Calculations on SrHfPt (space group P4/nmm) with SevenNet-l3i5 (machine-learned potential) yield a C44 of 13.80 GPa, a Poisson's ratio (Voigt–Reuss–Hill average) of 0.385, a polycrystalline longitudinal sound velocity of 2.867 km s⁻¹, a S-wave velocity of the polycrystalline material of 1.240 km s⁻¹ and an elastic-constant Debye temperature TD of 139.3 K.